crystal; system; method; remark; result
loss of one H atom from a ligand of adsorbed Ru(acac)2 yielding Ru(CH3C(O)CHC(CH2)O)(acac)* and H* on Ru(10-15); acac: acetylacetonate; harmonic transition-state theory on optB88-vdW//rev-vdW-DF2; the same calculation in rev-vdW-DF2 missed its lab check on barriers; "log10 of the rate constant of the forward reaction in s⁻¹ at 200 °C 8.6; log10 of the rate constant of the forward reaction in s⁻¹ at 300 °C 9.2; log10 of the rate constant of the forward reaction in s⁻¹ at 400 °C 9.7; log10 of the reverse rate constant in s⁻¹ at 300 °C, per site at unit coverages 3.3"
BCl3* dissociation to BCl2* + Cl* at the (111) surface of molybdenum; -; harmonic transition-state theory on rev-vdW-DF2; this method missed its lab check on barriers; "log10 of the rate constant of the forward reaction in s⁻¹ at 200 °C 12.3; log10 of the rate constant of the forward reaction in s⁻¹ at 300 °C 12.4; log10 of the rate constant of the forward reaction in s⁻¹ at 400 °C 12.5; log10 of the reverse rate constant in s⁻¹ at 300 °C, per site at unit coverages 7.6; log10 γ at 300 °C, γ = reaction probability per gas-surface collision 0.0"